{"formula": "gas-phase oxygen atom transfer (OAT) reaction of MoO3 with CO forming MoO2 and CO2", "xc": "ωB97M-V//ωB97X-D3(BJ)", "remark": "this method missed its lab check on transition metals' reaction enthalpies", "reaction enthalpy at 298 K [kJ/mol]": 22.5, "Gibbs energy of reaction at 100 °C and 1 bar [kJ/mol]": 19.6, "Gibbs energy of reaction at 200 °C and 1 bar [kJ/mol]": 19.0, "Gibbs energy of reaction at 300 °C and 1 bar [kJ/mol]": 18.5, "Gibbs energy of reaction at 400 °C and 1 bar [kJ/mol]": 18.1}
{"formula": "Mn_Ti substitutional defect at the (011) twin boundary in C54-type TiSi2", "case": "substituting on the most open Ti site, one solute atom per 1.13 nm², with a the shortest axis and c the longest", "xc": "r2SCAN meta-GGA", "remark": "not checked against measurements", "segregation energy from a substitutional site in bulk TiSi2 (negative if bound) [eV]": 0.05}
{"formula": "Pd2Nb", "sg": "Immm, No. 71", "case": "structure optimized with r2SCAN, axes chosen so that c > b > a", "xc": "r2SCAN meta-GGA", "product ρλ of resistivity and mean free path (constant mean free path, along a) [×10⁻¹⁶ Ω m²]": 6.08, "product ρλ of resistivity and mean free path (constant mean free path, along b) [×10⁻¹⁶ Ω m²]": 8.04, "product ρλ of resistivity and mean free path (constant mean free path, along c) [×10⁻¹⁶ Ω m²]": 15.4, "product ρλ of resistivity and mean free path (constant mean free path, from the conductivity's mean over directions) [×10⁻¹⁶ Ω m²]": 8.48}
{"formula": "Mo2C (dimolybdenum carbide)", "sg": "Pbcn, No. 60", "case": "W diffusing interstitially, lattice constants a < c < b", "xc": "r2SCAN meta-GGA", "Bader charge of W (at the transition state) [e]": 0.38, "magnetic moment of W (at the transition state) [μB]": 0.0, "relaxation volume (at the transition state) [Å³]": 20.0, "shortest W-C distance (at the transition state) [Å]": 2.18, "shortest W-Mo distance (at the transition state) [Å]": 2.35}